First-principles data

Task: estimate the HSE06@PBE result for rock-salt barium sulphide in Fm-3m (+1.5% isotropic strain within the (001) plane).
Answer: calculated energy band gap 3.0 eV
Experimentally, unstrained BaS (rock salt, Fm-3m) has a band gap of 3.8 eV (indirect).